DFT results

Q: What does HSE06 on r2SCAN geometries give for an O atom (neighbours Ga at 1.88 Å (which has 5 O), In at 2.13 Å (4 O), In at 2.15 Å (7 O); 3.18 Å from the defect) at interstitial H (charge -1; as H on metal; nearest metals In at 1.8 Å, In at 2.0 Å, Ga at 3.3 Å, Ga at 3.4 Å and Ga at 3.5 Å) in amorphous InGaO_x (In/Ga = 3/1) (remark: such values missed their lab check; a learned potential made the glass; usually not the lowest form at this charge; includes a lasting rearrangement of the glass)?
A: The ¹⁷O NMR quadrupolar coupling parameter C_Q is 5.31 MHz and the quadrupole asymmetry parameter η is 0.27.

Q: What does ωB97M-V//ωB97X-D3(BJ) give for the gas-phase dissociation H2O2⁺ → OH⁺ + OH (parent molecule: hydrogen peroxide) (remark: not checked against measurements)?
A: The ΔE_diss(0 K) is 4.59 eV.

Task: estimate the GGA-PBEsol result for Ti-doped antipolar orthorhombic Pbca Hf0.5Zr0.5O2 with 6.25% of the cation sites occupied by Ti (clamped to the polar phase's (111) plane at -2% biaxial strain, in its own lowest orientation, one quasi-random Hf15Zr15Ti2O64 cell) (remark: not checked against measurements).
Answer: total energy relative to the ferroelectric orthorhombic (Pca2_1) film -20.0 meV per formula unit

Task: estimate the r²SCAN result for a Ga atom (bonded to 4 O; 3.09 Å from the defect) at an O vacancy holding one H (charge -1; as H on metal; the missing O was bonded to 2 Ga and 2 Zn; nearest metals Ga at 1.3 Å, Zn at 1.8 Å, Zn at 2.1 Å, Zn at 3.2 Å and Zn at 3.4 Å) in amorphous Ga-Zn oxide (Ga:Zn = 1:1) (remark: not checked against measurements; a learned potential made the glass; metals trap two of the electrons, and in HSE06 such forms are almost never as stable as charge +1; without the cell's charged background, about 0.2 eV higher per unit of positive charge; with the core hole its sign may differ).
Answer: Ga 1s binding energy shift without final-state effects, relative to the Ga average in the defect-free film -0.22 eV and initial-state ΔBE(Ga 1s) vs. the same atom without the defect -0.31 eV

Q: What does a mean-field microkinetic model on RPBE//rev-vdW-DF2 (worse than guessing on published processes) give for molybdenum thermal ALD on the Mo(110) surface by alternating MoF6 and Zn(C2H5)2 pulses (doses: 10 Pa for 2 s then 100 Pa for 10 s, with 5 s purges) (remark: this model missed its lab check; no growth of Mo, with solid C favoured; that may be false, as this functional puts deposition too far uphill; not yet steady)?
A: The net Mo gain per ALD cycle at a substrate temperature of 100 °C is 0.00 atoms/nm².

Q: What does HSE06 on r2SCAN geometries give for an O atom (bonded to 2 In and 1 Ga; 3.84 Å from the defect) at an O vacancy holding one H (charge +1; as H on metal; the missing O was bonded to 3 In; nearest metals In at 2.1 Å, In at 2.1 Å, In at 2.1 Å, Ga at 3.5 Å and In at 3.8 Å) in amorphous In-Ga-Zn oxide (In:Ga:Zn = 3:1:1) (remark: such values missed their lab check; a learned potential made the glass)?
A: The ¹⁷O NMR quadrupolar coupling parameter C_Q is 5.35 MHz.

Q: What does rev-vdW-DF2 give for a (20-21) slab of Pd2Si (space group P-62m) (outer planes as cut: Pd/Pd/Si/Pd at depths of 0.0/0.6/0.7/1.0 Å) (remark: not checked against measurements)?
A: The work function Φ is 4.97 eV.
Experiment gives Pd2Si (P-62m) a work function of 5.1 eV.

Task: estimate the HSE06 on r2SCAN geometries result for a Zn atom (bonded to 4 O; 3.25 Å from the defect) at an O vacancy holding two H (charge 0; as two H on metals; the missing O was bonded to 2 In and 2 Zn; nearest metals Zn at 1.9 Å, Zn at 2.3 Å, In at 2.4 Å, In at 2.6 Å and Zn at 2.7 Å) in amorphous In-Zn oxide (In:Zn = 1:3) (remark: such values missed their lab check; a learned potential made the glass; includes a lasting rearrangement of the glass).
Answer: nuclear quadrupole coupling constant C_Q of ⁶⁷Zn -16.2 MHz

Q: What does r2SCAN+rVV10//rev-vdW-DF2 give for the reaction CH3C(CH)N* → CH3CN* + CH* on Ni(111) (remark: not checked against measurements)?
A: The reaction energy with each species adsorbed separately is 0.01 eV.

Q: What does PBE0-D3(BJ)//ωB97X-D3(BJ) give for the gas-phase dissociative ionization e⁻ + Nb(NMe2)3 → Nb(NMe2)2⁺ + NMe2 + 2 e⁻ (remark: not checked against measurements)?
A: The 0 K thermochemical limit for the reaction is 8.86 eV.

Q: What does r2SCAN+rVV10 give for the reaction La* + SiCl4(g) → [1 Si in La's place, with 1 Cl adsorbed]* + LaCl3(g) at a top La atom (originally bonded to 6 O) on hexagonal La2O3(0001) with no adsorbed species (1.20 nm² cell) (remark: not checked against measurements)?
A: The energy change of the conversion reaction is -1.33 eV.

Task: estimate the r2SCAN+SOC + Boltzmann transport with a constant mean free path result for shandite-type In2Ni3S2 (r2SCAN structure) (remark: the same calculation in r2SCAN missed its lab check; so anisotropic that a polycrystal's value can lie far from the mean).
Answer: initial slope dρ_H/dB of the ordinary Hall resistivity for B ∥ a at 295 K (negative if electron-like) -1.93 ×10⁻¹⁰ m³/C, 295 K low-field ordinary Hall coefficient (B along c, electrons negative, holes positive) 2.85 ×10⁻¹⁰ m³/C and orientationally averaged weak-field ordinary Hall coefficient at 295 K -0.336 ×10⁻¹⁰ m³/C

Task: estimate the PBE0-D3(BJ)/SMD//B3LYP-D4 result for the aqueous cleavage of the Si-N bond of Si(OH)3-NH2 (a cluster model of silicon nitride) by F⁻ (4 further explicit waters, etchant at 1 mol/L, associative path) (remark: this method missed its lab check).
Answer: Gibbs free energy of the reactant complex relative to the separated reactants at 25 °C 1.7 kJ mol⁻¹, first transition-state free energy referenced to the reactants at infinite separation (silicon–fluorine bond formation, 25 °C) 43.6 kJ mol⁻¹, relative free energy ΔG of the adduct IM1 at 25 °C (separated reactants taken as zero) 27.3 kJ mol⁻¹, G_rel of the 2nd TS (H transfer, 25 °C, reference: reactants at infinite separation) 34.6 kJ mol⁻¹, ΔG of the second intermediate vs. separated reactants (adduct, 25 °C) 14.9 kJ mol⁻¹ and ΔG(TS3, H transfer) vs. separated reactants at 25 °C 15.9 kJ mol⁻¹

Q: What does ωB97M-V//ωB97X-D3(BJ) give for gaseous SiCl3(OAc) (name: (acetato)trichlorosilane)?
A: The C(2p) character of the attached electron's orbital at the anion's equilibrium geometry is 50 %, the O(2p) character of the attached electron's orbital at the anion's equilibrium geometry is 25 %, the C(2s) character of the attached electron's orbital at the anion's equilibrium geometry is 7 %, the H(1s) character of the attached electron's orbital at the anion's equilibrium geometry is 6 %, the excess-electron MO fraction outside the free atoms' occupied AO shells (optimized anion) is 4 % and the excess-electron orbital RMS radius (optimised anion) is 1.6 Å.

Q: What does LAK ΔSCF on r2SCAN geometries give for an In atom (neighbours O at 2.05, 2.14, 2.17, 2.32, 2.42 and 2.42 Å; nearest metal Zn at 3.19 Å; 2.65 Å from the defect) at interstitial H (charge +1; as a hydroxyl; nearest metals In at 2.6 Å, In at 2.7 Å, In at 2.7 Å, Zn at 2.8 Å and Ga at 3.2 Å) in amorphous In-Ga-Zn oxide (In:Ga:Zn = 2:1:1) (remark: not checked against measurements; a learned potential made the glass; without the cell's charged background, about 0.2 eV higher per unit of positive charge)?
A: The In 3d BE shift vs. mean In BE of the defect-free film is 0.69 eV.

Q: What does ωB97M-V//ωB97X-D3(BJ) give for the gas-phase dissociative ionization e⁻ + SiBr(OMe)2 → SiBr(OMe)⁺ + OCH3 + 2 e⁻ (remark: not checked against measurements)?
A: The 0 K thermochemical limit for the reaction is 11.69 eV.

Q: What does r2SCAN molecular dynamics give for a recoiling Si atom in SiGe (space group F-43m) (bonded to 4 Ge, 144-atom cell at 0 K, kicked about 3° off [110], 38° from pointing at a bonded neighbour, on a line that passes 0.2 Å from the Si atom 3.9 Å ahead)?
A: The max. PKA displacement (E_PKA = 6.91 eV) is 2.22 Å, the max. PKA displacement (E_PKA = 8.29 eV) is 2.52 Å, the max. PKA displacement (E_PKA = 9.95 eV) is 2.84 Å, the max. PKA displacement (E_PKA = 11.9 eV) is 3.27 Å, the max. PKA displacement (E_PKA = 14.3 eV) is 5.09 Å and the max. PKA displacement (E_PKA = 17.2 eV) is 5.41 Å.

Task: estimate the CCSD(T)//ωB97X-D3(BJ) result for electron-induced heterolytic cleavage of an isolated B2(OH)4 molecule into B(OH)2⁺ and B(OH)2⁻ ions (parent molecule: tetrahydroxydiboron) (remark: not checked against measurements).
Answer: 0 K thermochemical limit for the reaction 10.64 eV

Task: estimate the ωB97X-D3(BJ) result for gaseous TeI3⁺ (singlet, cation of: tellurium triiodide).
Answer: zero-point energy 0.057 eV

Task: estimate the r2SCAN-D4/SMD//B3LYP-D4 with no outer waters result for the aqueous conversion of [ZnCl2(H2O)2] (tetrahedral, singlet) to [ZnCl2(H2O)4] (octahedral, singlet) (balanced by liquid water) (remark: not checked against measurements).
Answer: standard Gibbs energy difference (products − reactants) at 25 °C 18.5 kJ mol⁻¹

Q: What does rev-vdW-DF2//r2SCAN+rVV10 give for the reaction CH3* → CH3(g) (desorption of a radical) at a surface As atom on otherwise adsorbate-free β2(2×4) GaAs(001) (a neighbouring As bears nothing, the dimer is a top one, 2.55 nm² cell) (remark: not checked against measurements)?
A: The desorption reaction energy is 1.50 eV.

Q: What does r²SCAN give for an O atom (bonded to 2 Ga; 3.76 Å from the defect) at interstitial H (charge +1; as a hydroxyl; nearest metals In at 2.6 Å, In at 2.7 Å, Zn at 2.8 Å, Zn at 3.0 Å and In at 3.1 Å) in low-density amorphous InGaZnO4 (5.53 g/cm³) (remark: not checked against measurements; a learned potential made the glass; without the cell's charged background, about 0.2 eV higher per unit of positive charge; with the core hole its sign may differ)?
A: The O 1s binding energy shift without final-state effects, relative to the O average in the defect-free film is -0.85 eV and the initial-state ΔBE(O 1s) vs. the same atom without the defect is -0.12 eV.

Q: What does optB88-vdW//rev-vdW-DF2 give for Mo/N-terminated β-Mo2N(001) with adsorbed CH3I (remark: the same calculation in rev-vdW-DF2 missed its lab check)?
A: The adsorption energy E_ads (negative = bound) is -1.15 eV and the formation energy E_f with respect to gaseous CH4, HI and H2 is -0.52 eV.

Task: estimate the RPBE at r2SCAN's lattice result for the N–vacancy pair in c-Si (charge +1, C3v symmetry, local vibrational mode: the only one, 2-fold degenerate).
Answer: harmonic frequency calculated in the 64-atom host supercell with one k-point 655 cm^-1